Simulation summary

## ordered LiTa0.5Nb0.5O3 [R3, No. 146], neutral V_Li center (site 2 of 2), 40-atom cell, from the pure elements
PW91 results
remark: doubtful: it includes the strain energy of another functional's geometry
formation enthalpy: 5.07 eV